Calculations on Cu3AlNi2 in P3m1 with r²SCAN+rVV10 yield an average volume per atom of 11.5 Å³/atom.
Calculations on monoclinic Rb2AuAgS2 in C2/m, monoclinic with DFT (r2SCAN) yield an average volume per atom of 33.7 Å³/atom.